r²SCAN+rVV10 gives a surface F atom (bonded to Hf; accepting an H bond from O; 1.6 Å below the adsorbate-free surface's top heavy atom) beside intact adsorbed MeOH on F/a-HfO2 at 6.7 F atoms nm⁻² (adsorption density 0.84 nm⁻²) (remark: one small patch, and a learned potential made the glass; the surface is metastable, as it has a lower form; a bond of the surface opens) a d_F-Hf of 1.99 Å and a H-to-acceptor distance in the hydrogen bond received from oxygen of 1.64 Å.